First-principles data

tetragonal Sr2Pt3ZnSi4 (P-4m2) | r2SCAN | field gradient Vzz (Sr) 2.58 ×10²¹ V/m² | field gradient's asymmetry (Sr) 0.71 | quadrupole coupling size (Sr) 19.0 MHz | highest NQR line (Sr) 3.04 MHz | field gradient Vzz (Zn) -1.72 ×10²¹ V/m² | field gradient's asymmetry (Zn) 0.00
Ba2SrTe3 (P-3m1) | HSE06 | calculated least direct gap 2.84 eV | calculated band gap with spin-orbit coupling 2.01 eV | calculated least direct gap with spin-orbit coupling 2.56 eV
cubic Mg3ZrIr4 (Im-3m) | r2SCAN | states at Fermi level with spin-orbit coupling 0.29 per eV per atom | cohesive energy with spin-orbit coupling 5.11 eV/atom
monoclinic Sr8AgIn2 (C2/m) | r2SCAN | nearest neighbours (Sr–In) 3.39 Å | nearest neighbours (Sr–Ag) 3.45 Å
Cs3Ac2NpS6 (C2/m) | r2SCAN+rVV10 | electron density of states mass 1.2 m_e | effective density of conduction states at 300 K 3.3e+19 per cm³ | distance to the next conduction band of its spin 0.30 eV | hole mass 42 m_e | hole density of states mass 16 m_e | effective density of valence states at 300 K 1.7e+21 per cm³
cubic Ba2ZnSbO6 (Fm-3m) | HSE06 | sizes of the largest moments within atomic spheres (O) 0.17 μB
CsCuHgCl4 (P21/m) | r2SCAN+rVV10 | volume 26 Å³/atom
trigonal CsCdCrCl6 (P312) | r2SCAN+U+rVV10 | electron density of states mass 16 m_e | effective density of conduction states at 300 K 1.5e+21 per cm³ | distance to the next conduction band of its spin 0.00 eV | hole mass 17 m_e | hole density of states mass 15 m_e | effective density of valence states at 300 K 1.5e+21 per cm³
tetragonal MnPt4CuGa2 (P4/mmm) | r2SCAN (remark: elastically unstable) | density 15 g/cm³
monoclinic La3Pd4Zn7 (C2/m) | r2SCAN | formation energy -0.6 eV/atom
trigonal TlYGeCl6 (P312) | r2SCAN+rVV10 | electron mass (in the ab plane) 2.1 m_e | electron mass (along c) 1.2 m_e
tetragonal V2MoCo (P4/mmm) | r2SCAN | bulk modulus 218 GPa